Calculated properties

crystal; symmetry; theory; result
GeH3Cl; Cmc21; r2SCAN+rVV10 shifted to the HSE06 gap; "n_a(589 nm) 1.68; index of refraction along b at a wavelength of 589 nm 1.74; n (E ∥ c, λ = 589 nm) 1.76"
BaLaZn4; P6/mmm; r²SCAN; "Ba 5d projected DOS at the Fermi level (states/eV per Ba atom) 1.20; La 5d projected DOS at the Fermi level (states/eV per La atom) 1.60; La 4f projected DOS at the Fermi level (states/eV per La atom) 0.25; Zn 3d projected DOS at the Fermi level (states/eV per Zn atom) 0.008"
Fe2GeP; P21/c; r²SCAN; single-crystal elastic constant C46 6.3 GPa
LaPd4B; P6/mmm; r²SCAN; ρλ figure of merit along the worst transport axis 43.0 ×10⁻¹⁶ Ω m²